Task: estimate the LC-ωPBE-D3(BJ)/SMD//B3LYP-D4 result for the aqueous cleavage of the Si-N bond of Si(OPO(OH)2)(OH)2-NHSiH3 (a cluster model of nitride in phosphoric acid) by HF2⁻ (3 further explicit waters, etchant at 1 mol/L, associative path) (remark: this method missed its lab check).
Answer: G(reactant complex) − G(separated reactants) at 25 °C -22.2 kJ mol⁻¹, ΔG at 25 °C from the separated reactants to the first transition state (Si–F bond formation with hydrogen transfer) 3.8 kJ mol⁻¹, ΔG for forming the first intermediate, an adduct, from the separate reactants at 25 °C -30.2 kJ mol⁻¹, free energy at 25 °C of the second activated complex (3 hydrogen transfers) relative to the sum of the individual reactant free energies -3.4 kJ mol⁻¹, relative Gibbs energy of the adduct INT2 (25 °C, separated reactants as zero) -47.2 kJ mol⁻¹ and TS3 free energy vs. free reactants (Si-N bond rupture, 25 °C) -25.2 kJ mol⁻¹